Calculated properties

substrate-free HfO2 film 6 cation layers thick, cut parallel to the (100) plane of the antipolar Pbca crystal, indexed to lattice parameters 10.0, 5.2 and 5.0 Å, clean slab with relaxed in-plane lattice vectors, areas of the bulk-truncated slab
functional: r2SCAN+rVV10
remark: this method missed its lab check
change from the bulk in the spacing between cation layers 1 and 2 (counted from the surface, mean of both faces): -2.5 %
change from the bulk in the spacing between cation layers 2 and 3 (counted from the surface, mean of both faces): 0.0 %
change from the bulk in the spacing between cation layers 3 and 4 (counted from the surface, mean of both faces): -0.4 %

isolated slab with 5 metal-atom layers built from bulk P21/c ZrO2 in the (-111) orientation, 44 Å² surface cell, 2 × (one O swapped for 2 F) on each of the top and bottom faces
functional: r2SCAN+rVV10
remark: not checked against measurements
change from the bulk in the spacing between cation layers 1 and 2 (counted from the face with the higher vacuum level): 0.9 %
change from the bulk in the spacing between cation layers 2 and 3 (counted from the face with the higher vacuum level): 0.6 %
change from the bulk in the spacing between cation layers 3 and 4 (counted from the face with the higher vacuum level): 0.5 %
change from the bulk in the spacing between cation layers 4 and 5 (counted from the face with the higher vacuum level): 0.3 %

a free-standing (101) film of 6 cation layers cut from tetragonal (P42/nmc) Hf0.5Zr0.5O2, indexed on a 3.6 × 3.6 × 5.2 Å cell, Hf and Zr in alternate planes, 1×2 cell, bare
functional: r2SCAN+rVV10
remark: this method missed its lab check
change from the bulk in the spacing between cation layers 1 and 2 (counted from the face with the higher vacuum level): -1.5 %
change from the bulk in the spacing between cation layers 2 and 3 (counted from the face with the higher vacuum level): -0.2 %
change from the bulk in the spacing between cation layers 3 and 4 (counted from the face with the higher vacuum level): -0.2 %
change from the bulk in the spacing between cation layers 4 and 5 (counted from the face with the higher vacuum level): 0.1 %
change from the bulk in the spacing between cation layers 5 and 6 (counted from the face with the higher vacuum level): -1.4 %